First-principles data

Q: What does r2SCAN-D4//ωB97X-D3(BJ) give for the formation of the RuHCl₂⁺/H⁻ ion pair in electron collisions with free RuH₂Cl₂ molecules (remark: not checked against measurements)?
A: The thermochemical threshold at 0 K is 11.31 eV.

Q: What does CCSD(T)//ωB97X-D3(BJ) give for the gas-phase electron-impact dissociative ionization RhH₂Cl + e⁻ → RhHCl⁺ (rearranged) + H + 2e⁻ (remark: not checked against measurements; a species has a lower, rearranged form)?
A: The thermochemical threshold at 0 K is 10.89 eV.

Task: estimate the B2GP-PLYP-D3(BJ)//ωB97X-D3(BJ) result for the gas-phase dissociative electron attachment e⁻ + SiMe3Et → SiMe3⁻ + C2H5 (remark: not checked against measurements).
Answer: thermochemical threshold at 0 K 2.91 eV

Q: What does PBE0-D3(BJ)//ωB97X-D3(BJ) give for the gas-phase ion-pair formation e⁻ + ScEtCl2 → ScEtCl⁺ (rearranged) + Cl⁻ + e⁻ (remark: not checked against measurements)?
A: The thermochemical threshold at 0 K is 7.93 eV.

Q: What does ωB97M-V//ωB97X-D3(BJ) give for the gas-phase dissociative ionization e⁻ + MeCH=NH → HCNH⁺ + CH3 + 2 e⁻ (parent molecule: ethanimine)?
A: The thermochemical threshold at 0 K is 10.88 eV.

Q: What does PBE0-D3(BJ)//ωB97X-D3(BJ) give for the ionizing collision of an electron with a free NiCl₂(PH₃) molecule producing NiCl(PH₃) + Cl⁺ + 2e (remark: not checked against measurements; the double hybrid and the other functionals disagree)?
A: The thermochemical threshold at 0 K is 15.93 eV.

Task: estimate the r2SCAN-D4//ωB97X-D3(BJ) result for the gas-phase dissociative electron attachment e⁻ + TiMeF → TiMe⁻ + F (remark: not checked against measurements).
Answer: thermochemical threshold at 0 K 5.86 eV

Task: estimate the r2SCAN-D4//ωB97X-D3(BJ) result for the gas-phase dissociative ionization e⁻ + Mo(tBu)Cl5 → MoCl5⁺ + tBu + 2 e⁻ (remark: not checked against measurements; the neutral has a lower form).
Answer: thermochemical threshold at 0 K 9.02 eV

Task: estimate the r2SCAN-D4//ωB97X-D3(BJ) result for the gas-phase dissociative ionization e⁻ + EtCOOH → CH3CH2CO + OH⁺ + 2 e⁻ (parent molecule: propionic acid).
Answer: thermochemical threshold at 0 K 17.52 eV

Task: estimate the CCSD(T)//ωB97X-D3(BJ) result for the dissociation of an isolated SbHCl molecule into SbH and Cl⁻ upon capture of a free electron (remark: not checked against measurements).
Answer: thermochemical threshold at 0 K -0.47 eV

Task: estimate the CCSD(T)//ωB97X-D3(BJ) result for the dissociation of an isolated SiF₂BrI molecule into SiF₂I and Br⁻ upon capture of a free electron (remark: not checked against measurements).
Answer: thermochemical threshold at 0 K 0.75 eV

Q: What does r2SCAN-D4//ωB97X-D3(BJ) give for gas-phase negative ion formation via e⁻ + TaHCl → TaCl⁻ + H (remark: not checked against measurements; includes a large, rough spin-orbit shift; a ground state's spin is unsure)?
A: The thermochemical threshold at 0 K is 1.90 eV.

Q: What does PBE0-D3(BJ)//ωB97X-D3(BJ) give for the gas-phase ion-pair formation e⁻ + B(OEt)2 → B(OEt)⁻ (as loosely held pieces) + OEt⁺ (rearranged) + e⁻ (remark: not checked against measurements)?
A: The thermochemical threshold at 0 K is 9.24 eV.

Q: What does ωB97M-V//ωB97X-D3(BJ) give for the ionizing collision of an electron with a free ZrOI molecule producing ZrO + I⁺ + 2e (remark: not checked against measurements; includes a large, rough spin-orbit shift; a ground state's spin is unsure; spin-contaminated)?
A: The thermochemical threshold at 0 K is 13.63 eV.

Task: estimate the r2SCAN-D4//ωB97X-D3(BJ) result for the gas-phase dissociative ionization e⁻ + AuCl(CNMe) → Au(CNMe) + Cl⁺ + 2 e⁻ (CNMe: methyl isocyanide) (remark: not checked against measurements).
Answer: thermochemical threshold at 0 K 17.86 eV

Q: What does ωB97M-V//ωB97X-D3(BJ) give for the formation of the SCl⁺/Cl⁻ ion pair in electron collisions with free SCl₂ molecules (remark: not checked against measurements)?
A: The thermochemical threshold at 0 K is 8.62 eV.